Relaxed structures from a DFT study of the reaction Mg-O-H* + Ti(OMe)4 → Mg-O-Ti(OMe)3* + MeOH (next cycle's ligand exchange; following O-H* + MgCp2 → O-Mg(C5H5)* + CpH and then O-Mg(C5H5)* + H2O → O-Mg(OH)* + CpH; the grafted Mg is bonded to two O and one OH of the surface) on α-cristobalite SiO2(101) with 4.9 single silanols per nm²

They can include metastable forms, forms that only their symmetry keeps from distorting, and reference structures, such as a clean host or a free molecule. Many lattices were held, and may come from another functional. Learned potentials proposed many of the starting structures, and made any amorphous part.

A slab (4 C, 28 H, 1 Mg, 69 O, 32 Si and 1 Ti atoms), relaxed in r2SCAN+rVV10 with the first 40 atoms held:
135
Lattice="12.8567 0 0 -2.0524 12.6918 0 0 0 27.5" pbc="T T F"
H 7.08 2.814 6
H 3.353 5.987 6
H -0.375 9.16 6
H 8.755 12.333 6
H 1.73 0.184 6.474
H 10.859 3.357 6.474
H 7.132 6.53 6.474
H 3.405 9.703 6.474
O 5.86 1.102 7.332
O 2.133 4.275 7.332
O 11.262 7.448 7.332
O 7.535 10.621 7.332
Si 6.589 2.542 7.355
Si 2.862 5.715 7.355
Si -0.866 8.888 7.355
Si 8.264 12.061 7.355
Si 2.254 0.294 7.843
O 9.266 0.518 7.774
Si 11.383 3.467 7.843
O 5.539 3.691 7.774
Si 7.656 6.64 7.843
O 1.812 6.864 7.774
Si 3.929 9.813 7.843
O 10.942 10.037 7.774
O 0 2.816 7.898
O 9.129 5.989 7.898
O 5.402 9.162 7.898
O 1.675 12.335 7.898
Si 5.232 0.017 8.345
O 2.383 1.84 8.29
Si 1.505 3.19 8.345
O 11.512 5.013 8.29
Si 10.634 6.363 8.345
O 7.785 8.186 8.29
Si 6.907 9.536 8.345
O 4.058 11.358 8.29
O 7.806 2.577 8.414
O 4.078 5.75 8.414
O 0.351 8.923 8.414
O 9.48 12.096 8.414
Si 9.11 1.723 8.846
O 10.41 2.679 8.868
Si 5.378 4.892 8.852
O 6.68 5.848 8.867
Si 1.649 8.064 8.856
O 2.955 9.017 8.865
Si 10.779 11.236 8.857
O -0.777 12.196 8.865
O 5.23 0.653 9.838
O 1.52 3.842 9.816
O 10.667 7.029 9.813
O 6.924 10.155 9.836
O 5.202 4.294 10.347
O 1.447 7.467 10.342
O 8.943 1.159 10.355
O 10.566 10.665 10.352
O 9.164 5.39 11.185
Si 9.972 6.797 11.241
O 1.695 11.683 11.232
Si 4.532 0.394 11.274
O 0.08 2.176 11.252
Si 0.848 3.603 11.255
O 5.438 8.557 11.315
Si 6.261 9.946 11.288
O -0.186 4.799 11.583
O 8.961 8.007 11.576
O 5.285 11.203 11.589
O 3.561 1.63 11.664
Si 9.427 1.419 11.876
Si 5.671 4.538 11.878
Si 1.915 7.705 11.879
Si 11.073 10.86 11.883
O 3.378 7.061 12.122
O -0.332 10.217 12.098
O 10.874 0.789 12.188
O 9.545 2.989 12.231
O 7.147 3.939 12.165
O 5.777 6.107 12.215
O 2.04 9.263 12.231
Si 8.693 4.357 12.343
O -1.669 12.432 12.251
O 5.707 0.387 12.418
Si 12.44 1.128 12.394
O 2.018 3.649 12.368
O 11.115 6.784 12.385
Si 4.911 7.464 12.402
O 7.419 9.975 12.417
Si 1.205 10.651 12.426
Si -0.412 5.926 12.728
Si 5.062 12.326 12.716
O 8.332 0.687 12.83
Si 3.326 2.792 12.775
O 4.64 3.745 12.849
O 0.858 6.915 12.829
Si 8.744 9.106 12.752
O 10.006 10.107 12.848
O 8.959 5.062 13.794
O 1.461 11.305 13.834
O -0.163 1.8 13.859
O 5.083 8.034 13.908
H 9.887 5.052 14.082
O -0.783 5.193 14.141
H 0.752 1.762 14.181
O 2.939 2.199 14.233
H 8.724 7.438 14.243
H 5.984 8.224 14.2
O 8.42 8.35 14.159
O 4.803 11.643 14.179
H -0.375 4.334 14.308
H 3.639 1.825 14.803
Mg 2.875 12.02 14.795
H 5.628 1.924 14.905
H 7.817 2.925 14.979
H 5.381 11.895 14.981
H 9.492 0.863 15.44
O 5.24 1.202 15.413
H 6.52 3.959 15.642
C 7.417 3.376 15.897
C 9.295 0.237 16.318
H 8.169 4.071 16.283
H 7.897 12.054 16.281
O 5.889 12.495 16.33
O 3.283 11.803 16.69
O 7.122 2.394 16.85
Ti 6.448 0.719 17.014
H 4.328 10.043 17.045
H 9.524 0.815 17.218
H 2.582 9.996 17.394
C 3.482 10.616 17.445
H 3.686 10.862 18.491
O 6.326 0.675 18.81
H 6.827 2.552 19.507
C 6.629 1.539 19.877
H 7.514 1.176 20.409
H 5.788 1.569 20.577

A slab (4 C, 28 H, 1 Mg, 69 O, 32 Si and 1 Ti atoms), relaxed in r2SCAN+rVV10 with the first 40 atoms held:
135
Lattice="12.8567 0 0 -2.0524 12.6918 0 0 0 27.5" pbc="T T F"
H 7.08 2.814 6
H 3.353 5.987 6
H -0.375 9.16 6
H 8.755 12.333 6
H 1.73 0.184 6.474
H 10.859 3.357 6.474
H 7.132 6.53 6.474
H 3.405 9.703 6.474
O 5.86 1.102 7.332
O 2.133 4.275 7.332
O 11.262 7.448 7.332
O 7.535 10.621 7.332
Si 6.589 2.542 7.355
Si 2.862 5.715 7.355
Si -0.866 8.888 7.355
Si 8.264 12.061 7.355
Si 2.254 0.294 7.843
O 9.266 0.518 7.774
Si 11.383 3.467 7.843
O 5.539 3.691 7.774
Si 7.656 6.64 7.843
O 1.812 6.864 7.774
Si 3.929 9.813 7.843
O 10.942 10.037 7.774
O 0 2.816 7.898
O 9.129 5.989 7.898
O 5.402 9.162 7.898
O 1.675 12.335 7.898
Si 5.232 0.017 8.345
O 2.383 1.84 8.29
Si 1.505 3.19 8.345
O 11.512 5.013 8.29
Si 10.634 6.363 8.345
O 7.785 8.186 8.29
Si 6.907 9.536 8.345
O 4.058 11.358 8.29
O 7.806 2.577 8.414
O 4.078 5.75 8.414
O 0.351 8.923 8.414
O 9.48 12.096 8.414
Si 9.111 1.722 8.845
O 10.408 2.681 8.867
Si 5.378 4.892 8.854
O 6.68 5.849 8.866
Si 1.648 8.061 8.852
O 2.953 9.017 8.865
Si 10.782 11.237 8.857
O -0.776 12.197 8.865
O 5.21 0.66 9.828
O 1.531 3.857 9.808
O 10.673 7.029 9.812
O 6.893 10.173 9.835
O 8.953 1.145 10.349
O 1.45 7.424 10.322
O 5.213 4.305 10.356
O 10.586 10.664 10.354
O 9.175 5.403 11.203
Si 9.988 6.806 11.246
Si 4.55 0.436 11.288
O 0.129 2.181 11.252
Si 0.876 3.619 11.254
O 5.455 8.559 11.326
Si 6.261 9.96 11.304
O 1.725 11.718 11.32
O -0.179 4.801 11.576
O 8.982 8.02 11.578
O 3.568 1.668 11.658
O 5.268 11.185 11.679
Si 1.937 7.675 11.848
Si 9.462 1.413 11.862
Si 5.691 4.543 11.886
Si -1.747 10.862 11.88
O 3.4 7.029 12.098
O 2.081 9.24 12.141
O -0.298 10.214 12.096
O 10.916 0.793 12.162
O 9.576 2.987 12.196
O 7.169 3.941 12.167
O 5.81 6.114 12.234
O -1.629 12.434 12.245
Si 8.718 4.346 12.342
O 5.767 0.492 12.367
Si 12.481 1.131 12.387
O 2.047 3.701 12.362
O 11.135 6.792 12.388
Si 4.923 7.458 12.398
O 7.445 9.991 12.406
Si 1.249 10.609 12.441
Si -0.394 5.928 12.722
Si 8.767 9.125 12.747
Si 5.064 12.385 12.733
O 8.386 0.685 12.832
Si 3.338 2.816 12.786
O 0.881 6.913 12.821
O 10.038 10.114 12.846
O 4.656 3.772 12.868
O 8.998 5.007 13.814
O -0.13 1.801 13.855
O 5.062 8.04 13.909
O 1.527 11.11 13.905
H 9.935 5.02 14.073
O -0.761 5.193 14.136
H 0.793 1.799 14.159
O 2.937 2.228 14.232
H 5.957 8.265 14.194
O 8.431 8.378 14.157
H -0.351 4.334 14.299
H 8.789 7.49 14.274
O 4.811 11.801 14.256
H 3.575 1.646 14.746
H 7.294 3.258 14.813
H 5.278 12.367 14.946
Mg 2.866 11.727 15.017
H 6.565 4.819 15.289
H 9.308 1.816 15.427
O 4.661 0.901 15.58
H 5.081 3.099 15.616
C 6.898 3.842 15.645
O 7.626 0.824 16.094
C 8.958 1.251 16.299
O 5.799 3.146 16.265
H 9.613 0.384 16.432
H 7.667 3.972 16.403
Ti 5.9 0.97 16.812
O 3.637 11.699 16.859
H 5.515 10.822 17.004
H 9.037 1.887 17.187
C 4.558 10.869 17.541
H 4.154 9.856 17.623
O 5.642 1.483 18.519
H 4.745 11.249 18.553
H 4.673 3.263 18.89
C 4.806 2.267 19.33
H 3.823 1.797 19.443
H 5.258 2.378 20.32

A slab (4 C, 28 H, 1 Mg, 69 O, 32 Si and 1 Ti atoms), relaxed in r2SCAN+rVV10 with the first 40 atoms held:
135
Lattice="12.8567 0 0 -2.0524 12.6918 0 0 0 27.5" pbc="T T F"
H 7.08 2.814 6
H 3.353 5.987 6
H -0.375 9.16 6
H 8.755 12.333 6
H 1.73 0.184 6.474
H 10.859 3.357 6.474
H 7.132 6.53 6.474
H 3.405 9.703 6.474
O 5.86 1.102 7.332
O 2.133 4.275 7.332
O 11.262 7.448 7.332
O 7.535 10.621 7.332
Si 6.589 2.542 7.355
Si 2.862 5.715 7.355
Si -0.866 8.888 7.355
Si 8.264 12.061 7.355
Si 2.254 0.295 7.843
O 9.267 0.518 7.773
Si 11.383 3.467 7.843
O 5.539 3.691 7.773
Si 7.656 6.64 7.843
O 1.812 6.864 7.773
Si 3.929 9.813 7.843
O 10.941 10.037 7.773
O 0 2.816 7.898
O 9.129 5.989 7.898
O 5.402 9.162 7.898
O 1.675 12.335 7.898
Si 5.232 0.017 8.345
O 2.383 1.84 8.29
Si 1.505 3.19 8.345
O 11.512 5.013 8.29
Si 10.634 6.363 8.345
O 7.785 8.186 8.29
Si 6.907 9.536 8.345
O 4.058 11.358 8.29
O 7.806 2.577 8.414
O 4.078 5.75 8.414
O 0.351 8.923 8.414
O 9.481 12.096 8.414
Si 9.104 1.719 8.848
Si 5.381 4.895 8.849
O 10.407 2.674 8.867
O 6.681 5.852 8.865
Si 1.649 8.066 8.859
O 2.957 9.016 8.863
Si 10.781 11.236 8.858
O -0.777 12.197 8.863
O 5.29 0.649 9.827
O 1.517 3.803 9.839
O 10.649 7.004 9.824
O 6.898 10.188 9.824
O 8.89 1.138 10.341
O 5.211 4.326 10.352
O 1.452 7.492 10.356
O 10.581 10.667 10.355
Si 4.514 0.396 11.214
O 9.143 5.375 11.231
O 1.688 11.682 11.165
O -0.02 2.186 11.254
Si 0.82 3.573 11.273
Si 9.957 6.78 11.258
O 5.43 8.542 11.251
Si 6.227 9.951 11.267
O 3.541 1.659 11.485
O -0.164 4.813 11.589
O 8.951 7.999 11.581
O 5.205 11.162 11.619
Si 9.345 1.375 11.874
Si 5.64 4.562 11.895
Si 1.897 7.746 11.899
Si 11.065 10.873 11.895
O 10.795 0.734 12.148
O -0.331 10.269 12.14
O 9.482 2.945 12.223
O 7.105 3.955 12.215
O 3.364 7.111 12.162
O 5.744 6.127 12.273
O 2.023 9.301 12.259
O -1.718 12.449 12.264
O 5.632 0.433 12.424
Si 12.345 1.119 12.379
O 1.965 3.546 12.424
Si 8.667 4.329 12.38
O 11.107 6.773 12.397
Si 4.905 7.505 12.391
O 7.392 9.978 12.387
Si 1.217 10.714 12.434
Si 3.331 2.717 12.693
Si -0.41 5.93 12.739
Si 8.717 9.114 12.738
Si 4.961 12.298 12.737
O 8.242 0.647 12.82
O 4.561 3.771 12.807
O 0.842 6.943 12.839
O 9.989 10.101 12.837
O 12.56 1.808 13.847
O 8.953 4.987 13.843
O 1.528 11.448 13.782
O 5.13 8.195 13.853
O 3.215 1.824 14.041
H 9.88 4.976 14.132
O -0.756 5.178 14.149
O 8.345 8.382 14.146
H 6.048 8.228 14.162
O 4.617 11.651 14.201
H 0.493 1.522 14.32
H -0.402 4.288 14.269
H 8.763 7.534 14.335
H 4.584 10.686 14.261
Mg 4.613 0.175 14.528
H 6.484 2.201 14.805
H 6.449 4.468 14.867
H 3.135 2.306 14.961
O 5.885 1.584 15.233
H 3.181 4.761 15.321
C 6.321 4.816 15.901
H 5.665 5.696 15.88
C 2.831 4.289 16.25
O 3.206 2.921 16.298
H 1.739 4.367 16.293
H 7.304 5.121 16.277
O 4.127 0.425 16.417
H 2.058 0.468 16.568
O 5.779 3.82 16.711
Ti 4.916 2.229 16.813
H 0.771 11.58 16.849
C 0.878 12.658 17.01
H 3.254 4.839 17.095
H 2.921 0.173 18.086
O 5.099 1.837 18.564
H 3.225 12.476 18.764
C 5.339 0.705 19.357
H 6.337 0.768 19.805
H 4.601 0.656 20.166

A slab (4 C, 28 H, 1 Mg, 69 O, 32 Si and 1 Ti atoms), relaxed in r2SCAN+rVV10 with the first 40 atoms held:
135
Lattice="12.8567 0 0 -2.0524 12.6918 0 0 0 27.5" pbc="T T F"
H 7.08 2.814 6
H 3.353 5.987 6
H -0.375 9.16 6
H 8.755 12.333 6
H 1.73 0.184 6.474
H 10.859 3.357 6.474
H 7.132 6.53 6.474
H 3.405 9.703 6.474
O 5.86 1.102 7.332
O 2.133 4.275 7.332
O 11.262 7.448 7.332
O 7.535 10.621 7.332
Si 6.589 2.542 7.355
Si 2.862 5.715 7.355
Si -0.866 8.888 7.355
Si 8.264 12.061 7.355
Si 2.254 0.295 7.843
O 9.267 0.518 7.773
Si 11.383 3.467 7.843
O 5.539 3.691 7.773
Si 7.656 6.64 7.843
O 1.812 6.864 7.773
Si 3.929 9.813 7.843
O 10.941 10.037 7.773
O 0 2.816 7.898
O 9.129 5.989 7.898
O 5.402 9.162 7.898
O 1.675 12.335 7.898
Si 5.232 0.017 8.345
O 2.383 1.84 8.29
Si 1.505 3.19 8.345
O 11.512 5.013 8.29
Si 10.634 6.363 8.345
O 7.785 8.186 8.29
Si 6.907 9.536 8.345
O 4.058 11.358 8.29
O 7.806 2.577 8.414
O 4.078 5.75 8.414
O 0.351 8.923 8.414
O 9.481 12.096 8.414
Si 9.104 1.72 8.849
O 10.407 2.674 8.867
Si 5.381 4.896 8.85
O 6.682 5.852 8.865
Si 1.649 8.065 8.858
O 2.956 9.016 8.863
Si 10.78 11.237 8.857
O -0.777 12.196 8.863
O 5.286 0.645 9.83
O 1.519 3.797 9.842
O 10.651 7.005 9.824
O 6.906 10.187 9.823
O 8.886 1.146 10.345
O 5.212 4.332 10.356
O 1.446 7.489 10.353
O 10.571 10.668 10.354
Si 4.513 0.386 11.218
O 9.156 5.356 11.221
O 5.431 8.534 11.233
O 1.683 11.673 11.164
O -0.016 2.173 11.254
Si 0.824 3.56 11.276
Si 9.959 6.768 11.255
Si 6.228 9.943 11.26
O 3.543 1.648 11.5
O -0.164 4.798 11.592
O 8.944 7.979 11.581
O 5.205 11.153 11.606
Si 9.338 1.369 11.882
Si 5.64 4.566 11.9
Si 1.893 7.74 11.896
Si 11.056 10.864 11.893
O 10.791 0.729 12.146
O -0.34 10.256 12.127
O 7.105 3.962 12.221
O 3.362 7.109 12.151
O 9.472 2.935 12.251
O 5.742 6.13 12.285
O 2.016 9.295 12.26
O -1.727 12.437 12.275
O 5.631 0.413 12.428
Si 12.341 1.111 12.381
O 1.966 3.533 12.429
Si 8.667 4.329 12.381
O 11.109 6.764 12.394
Si 4.9 7.508 12.382
O 7.387 9.962 12.386
Si 1.204 10.705 12.428
Si 3.338 2.714 12.701
Si -0.409 5.919 12.738
Si 8.712 9.097 12.736
Si 4.959 12.277 12.737
O 8.239 0.628 12.823
O 4.562 3.774 12.81
O 0.843 6.931 12.837
O 9.982 10.086 12.833
O 12.551 1.805 13.847
O 8.961 5.017 13.833
O 5.117 8.22 13.836
O 1.501 11.438 13.779
O 3.232 1.831 14.059
H 9.89 5.012 14.113
O -0.755 5.171 14.15
O 8.348 8.362 14.145
H 6.032 8.242 14.156
H 4.599 10.637 14.231
O 4.618 11.603 14.188
H 0.479 1.516 14.327
H -0.424 4.27 14.259
H 8.726 7.488 14.297
Mg 4.603 0.137 14.545
H 6.503 2.103 14.857
H 3.197 2.325 14.964
H 6.337 4.777 15.228
O 5.891 1.492 15.273
H 7.654 3.669 15.68
H 2.133 4.506 15.699
H 3.833 4.931 16.025
C 6.857 4.312 16.078
O 3.308 2.938 16.332
O 4.118 0.351 16.436
C 2.988 4.319 16.36
H 7.339 5.106 16.66
H 0.59 11.624 16.655
Ti 4.917 2.102 16.895
O 5.975 3.585 16.877
H 2.21 0.564 17.226
C 0.969 12.518 17.16
H 2.713 4.625 17.373
H 1.278 12.258 18.178
O 5.001 1.764 18.669
H 6.078 3.279 19.565
C 5.697 2.272 19.777
H 6.543 1.622 20.028
H 5.027 2.318 20.642

A slab (4 C, 28 H, 1 Mg, 69 O, 32 Si and 1 Ti atoms), relaxed in r2SCAN+rVV10 with the first 40 atoms held:
135
Lattice="12.8567 0 0 -2.0524 12.6918 0 0 0 27.5" pbc="T T F"
H 7.08 2.814 6
H 3.353 5.987 6
H -0.375 9.16 6
H 8.755 12.333 6
H 1.73 0.184 6.474
H 10.859 3.357 6.474
H 7.132 6.53 6.474
H 3.405 9.703 6.474
O 5.86 1.102 7.332
O 2.133 4.275 7.332
O 11.262 7.448 7.332
O 7.535 10.621 7.332
Si 6.589 2.542 7.355
Si 2.862 5.715 7.355
Si -0.866 8.888 7.355
Si 8.264 12.061 7.355
Si 2.254 0.295 7.843
O 9.267 0.518 7.773
Si 11.383 3.467 7.843
O 5.539 3.691 7.773
Si 7.656 6.64 7.843
O 1.812 6.864 7.773
Si 3.929 9.813 7.843
O 10.941 10.037 7.773
O 0 2.816 7.898
O 9.129 5.989 7.898
O 5.402 9.162 7.898
O 1.675 12.335 7.898
Si 5.232 0.017 8.345
O 2.383 1.84 8.29
Si 1.505 3.19 8.345
O 11.512 5.013 8.29
Si 10.634 6.363 8.345
O 7.785 8.186 8.29
Si 6.907 9.536 8.345
O 4.058 11.358 8.29
O 7.806 2.577 8.414
O 4.078 5.75 8.414
O 0.351 8.923 8.414
O 9.481 12.096 8.414
Si 9.104 1.719 8.847
O 10.407 2.675 8.867
Si 5.381 4.895 8.85
O 6.681 5.852 8.865
Si 1.65 8.066 8.859
O 2.957 9.017 8.863
Si 10.781 11.236 8.858
O -0.777 12.198 8.863
O 5.287 0.652 9.826
O 1.515 3.807 9.838
O 10.646 7.002 9.826
O 6.894 10.191 9.823
O 8.892 1.133 10.338
O 5.215 4.324 10.354
O 1.453 7.496 10.357
O 10.586 10.663 10.355
Si 4.509 0.403 11.211
O 9.131 5.383 11.24
O 5.429 8.546 11.25
O 1.682 11.689 11.169
O -0.025 2.196 11.254
Si 0.816 3.582 11.272
Si 9.953 6.783 11.26
Si 6.224 9.955 11.266
O 3.537 1.666 11.482
O -0.164 4.825 11.588
O 8.952 8.008 11.58
O 5.2 11.164 11.624
Si 9.348 1.376 11.87
Si 5.638 4.563 11.898
Si 1.897 7.754 11.9
Si 11.067 10.877 11.894
O 10.796 0.737 12.151
O 9.481 2.947 12.209
O 7.101 3.954 12.23
O 3.363 7.116 12.165
O -0.33 10.275 12.153
O -1.715 12.455 12.249
O 5.742 6.13 12.267
O 2.024 9.309 12.261
O 5.631 0.442 12.417
Si 12.347 1.123 12.377
O 1.961 3.555 12.423
Si 8.665 4.328 12.383
O 11.101 6.776 12.401
Si 4.904 7.508 12.39
O 7.39 9.985 12.385
Si 1.218 10.722 12.44
Si 3.325 2.722 12.691
Si -0.411 5.939 12.741
Si 8.715 9.124 12.736
Si 4.96 12.307 12.735
O 8.243 0.651 12.815
O 4.556 3.774 12.809
O 0.84 6.953 12.839
O 9.987 10.112 12.837
O -0.288 1.797 13.849
O 1.538 11.457 13.787
O 8.957 4.972 13.85
O 5.131 8.196 13.853
O 3.202 1.824 14.036
H 9.88 4.952 14.146
O 8.338 8.395 14.145
O -0.752 5.192 14.153
H 6.05 8.228 14.162
O 4.609 11.672 14.204
H 0.507 1.506 14.311
H -0.357 4.324 14.301
H 4.572 10.708 14.269
H 8.774 7.56 14.351
Mg 4.635 0.19 14.515
H 6.42 2.303 14.654
H 3.117 2.299 14.959
H 6.764 4.78 14.995
O 5.907 1.651 15.142
H 2.72 4.674 15.317
H 5.136 5.453 15.258
C 6.026 5.053 15.76
O 3.194 2.904 16.3
C 2.68 4.224 16.319
O 4.219 0.469 16.413
H 6.464 5.85 16.376
O 5.707 3.955 16.56
H 1.634 4.203 16.648
H 2.163 0.485 16.691
Ti 4.968 2.311 16.73
H 0.912 11.606 16.92
H 3.248 4.861 17.003
C 1.014 12.685 17.076
H 3.122 0.195 18.152
O 5.294 1.952 18.467
H 3.482 12.597 18.663
C 5.608 0.83 19.249
H 6.629 0.919 19.636
H 4.92 0.765 20.1

A slab (4 C, 28 H, 1 Mg, 69 O, 32 Si and 1 Ti atoms), relaxed in r2SCAN+rVV10 with the first 40 atoms held:
135
Lattice="12.8567 0 0 -2.0524 12.6918 0 0 0 27.5" pbc="T T F"
H 7.08 2.814 6
H 3.353 5.987 6
H -0.375 9.16 6
H 8.755 12.333 6
H 1.73 0.184 6.474
H 10.859 3.357 6.474
H 7.132 6.53 6.474
H 3.405 9.703 6.474
O 5.86 1.102 7.332
O 2.133 4.275 7.332
O 11.262 7.448 7.332
O 7.535 10.621 7.332
Si 6.589 2.542 7.355
Si 2.862 5.715 7.355
Si -0.866 8.888 7.355
Si 8.264 12.061 7.355
Si 2.254 0.294 7.843
O 9.266 0.518 7.774
Si 11.383 3.467 7.843
O 5.539 3.691 7.774
Si 7.656 6.64 7.843
O 1.812 6.864 7.774
Si 3.929 9.813 7.843
O 10.942 10.037 7.774
O 0 2.816 7.898
O 9.129 5.989 7.898
O 5.402 9.162 7.898
O 1.675 12.335 7.898
Si 5.232 0.017 8.345
O 2.383 1.84 8.29
Si 1.505 3.19 8.345
O 11.512 5.013 8.29
Si 10.634 6.363 8.345
O 7.785 8.186 8.29
Si 6.907 9.536 8.345
O 4.058 11.358 8.29
O 7.806 2.577 8.414
O 4.078 5.75 8.414
O 0.351 8.923 8.414
O 9.48 12.096 8.414
Si 9.111 1.723 8.843
O 10.408 2.681 8.867
Si 5.378 4.892 8.854
O 6.68 5.849 8.866
Si 1.649 8.064 8.856
O 2.955 9.017 8.865
Si 10.781 11.237 8.857
O -0.777 12.198 8.864
O 5.221 0.659 9.834
O 1.516 3.857 9.808
O 10.656 7.018 9.819
O 6.917 10.161 9.834
O 8.949 1.136 10.34
O 1.447 7.466 10.341
O 5.212 4.297 10.352
O 10.586 10.664 10.353
O 0.069 2.202 11.243
Si 0.836 3.628 11.244
O 9.134 5.422 11.234
O 1.693 11.697 11.248
Si 4.527 0.41 11.273
Si 9.965 6.816 11.254
O 5.448 8.555 11.317
Si 6.257 9.953 11.288
O -0.196 4.827 11.567
O 8.976 8.046 11.581
O 5.268 11.199 11.596
O 3.551 1.645 11.657
Si 9.437 1.418 11.856
Si 5.672 4.537 11.888
Si 1.918 7.709 11.876
Si 11.089 10.882 11.884
O 3.381 7.063 12.117
O -0.323 10.236 12.129
O 10.882 0.789 12.179
O 9.555 2.993 12.17
O 7.142 3.933 12.195
O 5.776 6.107 12.228
O 2.046 9.268 12.219
O -1.648 12.459 12.225
O 5.714 0.412 12.402
Si 12.445 1.144 12.383
O 2.011 3.683 12.35
Si 8.693 4.344 12.363
O 11.112 6.803 12.396
Si 4.913 7.466 12.404
O 7.417 10 12.414
Si 1.222 10.658 12.443
Si -0.414 5.942 12.727
Si 5.063 12.346 12.703
O 8.338 0.699 12.809
Si 3.304 2.809 12.765
O 0.859 6.926 12.829
Si 8.749 9.146 12.753
O 10.008 10.151 12.849
O 4.63 3.747 12.851
O 8.979 4.971 13.843
O -0.16 1.81 13.851
O 5.072 8.046 13.908
O 1.511 11.292 13.855
H 9.913 4.982 14.108
O -0.781 5.196 14.134
H 0.757 1.78 14.171
O 2.895 2.221 14.218
H 5.968 8.256 14.203
O 8.414 8.409 14.166
O 4.836 11.695 14.191
H -0.354 4.349 14.312
H 8.821 7.551 14.331
H 5.582 1.95 14.663
H 3.612 1.838 14.769
Mg 2.906 12.052 14.816
H 5.406 12.082 14.939
H 9.868 0.191 15.292
O 5.201 1.289 15.254
H 5.582 3.98 15.529
H 7.309 4.425 15.525
H 9.242 1.828 15.619
C 9.299 0.802 16
C 6.49 4.045 16.144
O 7.998 0.248 16.154
O 6.826 2.791 16.675
O 3.371 12.035 16.713
Ti 6.46 1.035 16.866
H 9.821 0.806 16.962
H 6.297 4.757 16.955
H 2.849 10.174 17.439
H 4.599 10.498 17.383
C 3.616 10.941 17.585
H 3.595 11.278 18.625
O 6.436 0.991 18.675
H 6.896 2.903 19.305
C 6.602 1.927 19.708
H 5.667 2.04 20.269
H 7.379 1.581 20.398

A slab (3 C, 24 H, 1 Mg, 68 O, 32 Si and 1 Ti atoms), relaxed in r2SCAN+rVV10 with the first 40 atoms held:
129
Lattice="12.8567 0 0 -2.0524 12.6918 0 0 0 27.5" pbc="T T F"
H 7.08 2.814 6
H 3.353 5.987 6
H -0.375 9.16 6
H 8.755 12.333 6
H 1.73 0.184 6.474
H 10.859 3.357 6.474
H 7.132 6.53 6.474
H 3.405 9.703 6.474
O 5.86 1.102 7.332
O 2.133 4.275 7.332
O 11.262 7.448 7.332
O 7.535 10.621 7.332
Si 6.589 2.542 7.355
Si 2.862 5.715 7.355
Si -0.866 8.888 7.355
Si 8.264 12.061 7.355
Si 2.254 0.295 7.843
O 9.267 0.518 7.773
Si 11.383 3.467 7.843
O 5.539 3.691 7.773
Si 7.656 6.64 7.843
O 1.812 6.864 7.773
Si 3.929 9.813 7.843
O 10.941 10.037 7.773
O 0 2.816 7.898
O 9.129 5.989 7.898
O 5.402 9.162 7.898
O 1.675 12.335 7.898
Si 5.232 0.017 8.345
O 2.383 1.84 8.29
Si 1.505 3.19 8.345
O 11.512 5.013 8.29
Si 10.634 6.363 8.345
O 7.785 8.186 8.29
Si 6.907 9.536 8.345
O 4.058 11.358 8.29
O 7.806 2.577 8.414
O 4.078 5.75 8.414
O 0.351 8.923 8.414
O 9.481 12.096 8.414
Si 9.11 1.722 8.849
O 10.408 2.68 8.866
Si 5.378 4.894 8.855
O 6.681 5.849 8.864
Si 1.65 8.063 8.853
O 2.954 9.019 8.864
Si 10.777 11.236 8.854
O -0.777 12.192 8.864
O 5.234 0.64 9.847
O 1.512 3.841 9.815
O 10.655 7.012 9.82
O 6.946 10.178 9.822
O 1.461 7.448 10.333
O 10.542 10.654 10.341
O 8.945 1.148 10.355
O 5.196 4.335 10.36
O 0.069 2.175 11.249
O 9.175 5.364 11.226
O 5.44 8.529 11.213
Si 6.256 9.924 11.247
O 1.654 11.71 11.23
Si 4.512 0.411 11.28
Si 0.839 3.603 11.256
Si 9.97 6.776 11.255
O -0.194 4.805 11.579
O 8.949 7.986 11.58
O 5.245 11.151 11.558
O 3.576 1.667 11.659
Si 9.416 1.389 11.887
Si 5.656 4.562 11.899
Si 1.914 7.712 11.868
Si 11.05 10.849 11.87
O 3.388 7.101 12.148
O -0.358 10.192 12.065
O 10.872 0.781 12.2
O 7.125 3.949 12.162
O 2.034 9.278 12.179
O -1.678 12.419 12.232
O 9.503 2.953 12.259
O 5.781 6.133 12.268
O 5.684 0.368 12.441
Si 12.442 1.122 12.393
O 2.003 3.657 12.369
Si 8.673 4.333 12.378
O 11.119 6.79 12.395
Si 4.927 7.499 12.367
O 7.385 9.95 12.405
Si 1.171 10.647 12.398
Si -0.408 5.928 12.731
Si 8.722 9.092 12.744
Si 5.03 12.288 12.667
O 8.322 0.604 12.807
Si 3.318 2.81 12.796
O 0.862 6.924 12.82
O 9.978 10.1 12.836
O 4.602 3.8 12.852
O 8.925 5.023 13.836
O 5.175 8.227 13.815
O 1.417 11.258 13.823
O -0.129 1.78 13.856
H 0.802 1.781 14.14
O 4.728 11.538 14.131
O 2.922 2.194 14.227
H 9.84 4.986 14.153
O -0.758 5.204 14.151
H 6.078 8.137 14.155
O 8.367 8.351 14.153
H -0.323 4.364 14.34
H 8.736 7.471 14.294
H 5.105 10.653 14.252
H 3.601 1.761 14.821
Mg 2.839 11.93 14.809
O 4.628 0.942 15.747
H -0.475 12.559 15.687
H 0.938 1.262 16.598
C 1.32 0.239 16.686
H 2.892 9.156 16.682
O 2.721 11.213 16.681
H 1.228 9.776 16.781
C 2.259 9.937 17.112
H -1.526 12.301 17.102
Ti 4.222 0.263 17.301
O 2.436 0.218 17.554
H 6.514 2.375 18.245
H 2.303 9.858 18.202
O 5.131 0.907 18.723
C 6.214 1.729 19.077
H 7.073 1.115 19.37
H 5.934 2.36 19.928
